DFT results

According to DD-PBE0 on HSE06 geometries, a Nb–vacancy defect pair (Nb<sub>Hf</sub>–V<sub>O</sub>) in m-hafnium dioxide (charge +2, spin 1/2, on the O site with 3 Hf at a mean 2.08 Å, about C1 symmetry, nucleus: O with 3 Hf at 2.17 to 2.24 Å and 1 Nb at 2.18 Å, 2.18 Å from the atom with the most spin) has an isotropic ¹⁷O hyperfine constant A<sub>iso</sub> of -6.75 MHz, an anisotropic part b of the ¹⁷O hyperfine interaction (A∥ = a<sub>iso</sub> + 2b) of -2.29 MHz, a ¹⁷O quadrupole coupling constant of 0.57 MHz and a Voronoi spin population of the atom of 0.018 electrons.